Compound, Symmetry, Method, Remark, Highest zone-center phonon [cm⁻¹]
Cr2Sr2OSe2F2, I4/mmm, r²SCAN, has imaginary modes; without LO-TO splitting, 464
Ni3GeSe2S2, C2, r²SCAN, without LO-TO splitting, 354
NbGaSr2O6, Fm-3m, r²SCAN, has imaginary modes; without LO-TO splitting, 851
Al8Mn4Ca, I4/mmm, r²SCAN, without LO-TO splitting, 373